{"compound": "interstitial Ga near the interface in model 2 of a-SiO₂ on a-InGaZnO₄", "system": "distance to interface 2 = 2.3 Å, in a-SiO₂, CN(O) = 5 at q = +3, CN(O) = 1 at q = +1", "method": "hybrid DFT (HSE06)", "remark": "one site in one model; a metastable level; its depth differs with its charge; this method missed its lab check", "thermodynamic transition level ε(+2/+1) relative to the valence band maximum of amorphous InGaZnO₄ [eV]": 1.78, "separation between the amorphous InGaZnO₄ conduction-band edge and the +2/+1 trap level, EC − Et [eV]": 0.84, "thermodynamic transition level ε(+2/+1) relative to the valence band maximum of amorphous SiO₂ [eV]": 2.63, "separation between the amorphous SiO₂ conduction-band edge and the +2/+1 trap level, EC − Et [eV]": 4.84}